Calculated properties

| Formula | System | Method | Remark | Result |
|---|---|---|---|---|
| Cl-covered Si0.5Ge0.5(100) surface (2×1, 1 Cl on each dimer atom) | etch step (*Si)SiCl3 → *SiCl + SiCl2(g) (SiCl2 leaving; once the site has reacted with 2 Cl2), at the Si (initially Cl 2.05/2.05/2.06 Å, Si 2.46 Å) where the 2.06 Å and 2.46 Å bonds break, 1.22 nm² cell area | RPBE//r²SCAN+rVV10 | r2SCAN+rVV10 missed its lab check on barriers; includes the strain of a crowded layer; may include the relief of strain in an etched pit; one random arrangement of the alloy | reverse activation energy relative to the adsorbed products 0.36 eV |
| a regular Si-Si bond near the interface of SiO2 on Si(001) (model 3) | 1.6 Å into the Si from interface 1, total charge 0, reaction: Si-Si + H2S → Si-SH + H-Si | r²SCAN+rVV10 | one path at one site in one model; an end point may not be fully relaxed; more than one step, with one saddle converged; the products have a lower arrangement; not checked against measurements | reverse activation energy 0.98 eV |
| HfO2(-111) (monoclinic phase, bare surface) | ligand transfer O* + SiF4 → O-SiF3* + F*, which hands F to a top Hf atom (originally bonded to 6 O), 1.31 nm² surface cell | rev-vdW-DF2//r²SCAN+rVV10 | not checked against measurements; a higher saddle may lie on the way; the saddle covers only a later part of the step; the saddle covers only part of the step | reverse activation energy 0.12 eV |
| a regular Si-O bond near the interface of SiO2 on the polar faces of GaN | 1.3 Å into the amorphous SiO2 from interface 1, the Ga face, (0001), of GaN against SiO2, total charge 0, reaction: Si-O + NH3 → Si-NH2 + H-O | HSE06 | one path at one site in one model; not checked against measurements | reverse activation energy 3.05 eV |